Calculated properties

| Formula | Symmetry | System | Theory | Result |
|---|---|---|---|---|
| Na3Li4SrAg2Mg2Te8 | C2/m | - | r2SCAN | E_f -1.03 eV atom⁻¹ |
| Ba2Pt | Pnma, no. 62 | (010) surface plane | r2SCAN+rVV10 | E_vac − EF 2.37 eV |